DFT results

MACE-MPA-0 (machine-learned potential) predicts that ordered Nb$_{2}$Te$_{2.5}$S$_{0.5}$ (space group Cm) (remark: doubtful: the cell and its end members may not have kept one structure) has a ΔE$_{mix}$ vs. C2/m Nb$_{2}$Te$_{3}$ and C2/m Nb$_{2}$S$_{3}$ of 19.3 meV atom⁻¹.